First-principles data

Li1 Nb1 O6 Sc2 [R3], under biaxial strain of +4.5% in the (0001) plane | PBEsol0+SOC | volume: 12 Å³ per atom